Formula, Symmetry, Functional, Result
Zr2TaIn, "P4/mmm, No. 123", MS-PBEl, mean density of states in a window of roughly ±0.2 eV centred on E_F 0.965 states/eV per atom; average electron speed at the Fermi level 3.503 10⁵ m/s
Lu2Pd2Ge, "Immm, No. 71", LDA, mean density of states in a window of roughly ±0.2 eV centred on E_F 0.612 states/eV per atom